Simulation summary

[DFT-PBEsol] Ir₂CoAl (112̄0) surface [P3m1, #156], 4.1 Å film: density of states within about 0.2 eV of the Fermi level = 1.288 states/eV per atom, spin polarisation near the Fermi level = -15.40 %, largest spin moment on one atom = 1.530 μB
[DFT-PBEsol] PtPd₂Al [I4/mcm, #140]: density of states within about 0.2 eV of the Fermi level = 0.550 states/eV per atom, shear modulus (Hill average) = 63.93 GPa, Young's modulus (Hill average) = 174.0 GPa, elastic constant C11 = 330.9 GPa, elastic constant C12 = 114.5 GPa, elastic constant C13 = 175.1 GPa
[DFT-r2SCAN] IrIn3 [Cmcm]: density of states within about 0.2 eV of the Fermi level = 0.358 states/eV per atom
[DFT-r2SCAN] Hf4NbC2N3 [Cm], (010) surface, 4.5 Å film: density of states within about 0.2 eV of the Fermi level = 0.361 states/eV per atom
[r²SCAN+SOC] BaZnGa (112̄0) surface [P6₃/mmc, #194], 4.4 Å film: density of states within about 0.2 eV of the Fermi level = 1.178 states/eV per atom
[SG4] CoNiAs (101̄0) surface [P6̄2m, #189], 15.6 Å film: density of states within about 0.2 eV of the Fermi level = 0.871 states/eV per atom
[DFT-PBEsol] FeCo5Ni2 [I4/mmm], (100) surface, 6.9 Å film: density of states within about 0.2 eV of the Fermi level = 1.237 states/eV per atom, spin polarisation near the Fermi level = -71.13 %, largest spin moment on one atom = 2.871 μB
[BEEF-vdW] HfTaSi, (100) slab, about 11 Å thick (on the ordered crystal's own axes), with Mo for the outermost Ta: density of states within about 0.2 eV of the Fermi level = 0.659 states/eV per atom
[HSE12] Zr₃CoGe₂ (001) surface [Pnma, #62], 10.4 Å film: density of states within about 0.2 eV of the Fermi level = 0.478 states/eV per atom
[HISS] Y₃ZnGa₃Ge₂ (101̄0) surface [P6̄2m, #189], 6.1 Å film: density of states within about 0.2 eV of the Fermi level = 0.227 states/eV per atom
[DFT-PBEsol] NiAl₂, (100) slab, about 8 Å thick ({100} on the underlying tetragonal axes), with In for the outermost Al (remark: doubtful): density of states within about 0.2 eV of the Fermi level = 0.368 states/eV per atom
[DFT-HSE06] Pd₄Cu₃Ga₂, (101̄0) slab, about 7 Å thick (on the ordered crystal's own axes), with Ag for the outermost Cu: density of states within about 0.2 eV of the Fermi level = 0.301 states/eV per atom
[DFT-HSE06] TiRu₂Si (110) surface [Fm3̄m, #225], 18.9 Å film: density of states within about 0.2 eV of the Fermi level = 0.155 states/eV per atom
[DFT-PBEsol] Sc₂ZrN₂ (112̄0) surface [R3̄m, #166], 8.0 Å film: density of states within about 0.2 eV of the Fermi level = 0.731 states/eV per atom
[DFT-r2SCAN] CaNi2 [P63/mmc], (10-10) surface, 13.0 Å film: density of states within about 0.2 eV of the Fermi level = 1.071 states/eV per atom
[HSEsol] MgPd₅Al₄ (110) surface [P4/mmm, #123], 6.4 Å film: density of states within about 0.2 eV of the Fermi level = 0.305 states/eV per atom
[SOGGA] Zr₃Pt₂PdZn₃ (101̄0) surface [P6̄2m, #189], 12.4 Å film: density of states within about 0.2 eV of the Fermi level = 0.714 states/eV per atom
[r²SCAN+SOC] Pt2Sn3 [R-3c], (10-11) surface, 5.6 Å film: density of states within about 0.2 eV of the Fermi level = 0.446 states/eV per atom
[DFT-r2SCAN] LaHfGe₃ (112̄0) surface [P6₃/mmc, #194], 9.6 Å film: density of states within about 0.2 eV of the Fermi level = 0.385 states/eV per atom
[DFT-r2SCAN] RuCuZn₂ (101̄0) surface [R3̄m, #166], 7.7 Å film: density of states within about 0.2 eV of the Fermi level = 0.575 states/eV per atom
[r²SCAN+rVV10] NiCu2Al3 [P4/mmm], (101) surface, 11.2 Å film: density of states within about 0.2 eV of the Fermi level = 0.330 states/eV per atom
[DFT (LDA)] CaLa2Zn [Immm]: density of states within about 0.2 eV of the Fermi level = 0.972 states/eV per atom, mean Fermi velocity = 3.229 10⁵ m/s
[DFT-r2SCAN] YNbSi (100) surface [P4/nmm, #129], 11.9 Å film: density of states within about 0.2 eV of the Fermi level = 0.916 states/eV per atom
[DFT-PBEsol] Ag₇Al (100) surface [I4/mmm, #139], 8.1 Å film: density of states within about 0.2 eV of the Fermi level = 0.321 states/eV per atom